Simulation summary

C2/m TaTe2(20-1) on R-3m RbErS2(10-14)
functional: r²SCAN+rVV10 with HSE06 band edges
remark: this method failed a lab check: a barrier's change between two metals on one substrate; 4f levels left out
Ec − EF at the interface: 2.43 eV
EF − Ev at the interface: 0.74 eV

junction between β-(AlxGa1−x)2O3 (x = 0.75) and β-Ga2O3, pseudomorphic on β-Al0.75Ga1.25O3(010)
functional: a dielectric-dependent hybrid with spin–orbit coupling
conduction-band edge of β-Ga2O3 above that of β-Al1.5Ga0.5O3: -1.519 eV
computed band gap Eg of β-Al1.5Ga0.5O3: 6.861 eV
computed band gap Eg of β-Ga2O3: 5.204 eV

Er3Si5(0001)/Si(111) interface with interstitial Cl, areal density 1.3 × 10¹⁴ cm⁻²
functional: HSE06
remark: another sort of site lies lower; a lone dopant may differ; an idealized interface; the same calculation in r2SCAN failed its lab check
solute segregation energy ΔE_seg referenced to a bulk-like site in Si: -3.19 eV
interfacial segregation energy relative to bulk Er3Si5: -0.89 eV
solute partitioning energy from silicon into Er3Si5: -2.30 eV

junction between MgxZn1−xO (x = 0.375) and CdxZn1−xO (x = 0.1875), pseudomorphic on ZnO(0001)
functional: HSE06 with spin–orbit coupling
remark: this method failed a lab check: barrier for holes
valence-band edge of Mg0.375Zn0.625O above that of Cd0.1875Zn0.8125O: -0.432 eV

crystalline MoC on amorphous HfSiO4 with 4.5 O/nm² between them
functional: r²SCAN
remark: a learned potential made the glass
vacuum work function of the separated metal slab: 5.329 eV

Ti3C2Cl2/1L-antimonene junction
functional: r²SCAN+rVV10 with HSE06 band edges
remark: this method failed a lab check: a barrier's change between two contacts, against spectra
Ec − EF at the interface: 1.164 eV
EF − Ev at the interface: 0.305 eV

film of a-Hf0.7Ga0.3O1.85 on InGaP2
functional: dielectric-dependent PBE0
remark: a learned potential made the glass; this method failed its lab check
computed insulator bandgap Eg: 5.968 eV

C49 ZrSi2(010)/InSe(0001) [P6_3/mmc] interface
functional: r²SCAN+rVV10 with HSE06 band edges
remark: this method failed a lab check: a barrier's change between two metals on one substrate
Ec − EF at the interface: 0.38 eV
EF − Ev at the interface: 0.74 eV

orthorhombic NiSi(111) deposited on trigonal HfS2(0001)
functional: r²SCAN+rVV10
remark: this method failed a lab check: work of separation
W_sep: 1.07 J m⁻²

Na on InAlAs2(110)
functional: r²SCAN
γ_int: -0.75 J m⁻²

junction between InP and In0.5625Al0.4375As0.9375P0.0625, pseudomorphic on In0.625Ga0.375P(001)
functional: HSE06 with spin–orbit coupling
conduction-band edge of In0.5625Al0.4375As0.9375P0.0625 above that of InP: 0.205 eV
valence-band edge of InP above that of In0.5625Al0.4375As0.9375P0.0625: -0.225 eV
computed band gap Eg of InP: 1.417 eV
computed band gap Eg of In0.5625Al0.4375As0.9375P0.0625: 1.397 eV

cubic ZrO2(111) (distorted by relaxation) deposited on graphene
functional: r²SCAN+rVV10
remark: this method missed its lab check
bulk static dielectric constant of the film material along the film normal: 37.8
bulk high-frequency dielectric constant of the film material along the film normal: 5.33